Calculated properties

At the DFT-r2SCAN level, interstitial C in TaB2 (P6/mmm) (most stable site, C next to 2 B, host B displaced off the lattice sites) (remark: the real crystal is probably full of vacancies, unlike this ideal one) shows a vibrational energy ħω of C in the fixed host (lowest of three modes) of 59 meV, a vibrational energy ħω of C in the fixed host (middle of three modes) of 60 meV and a vibrational energy ħω of C in the fixed host (highest of three modes) of 169 meV.
At the DFT-r2SCAN level, C trapped at a vacancy of N in TiN (Fm-3m) (C next to 6 Ti) shows a vibrational energy ħω of C in the fixed host (lowest of three modes) of 81 meV, a vibrational energy ħω of C in the fixed host (middle of three modes) of 81 meV and a vibrational energy ħω of C in the fixed host (highest of three modes) of 81 meV.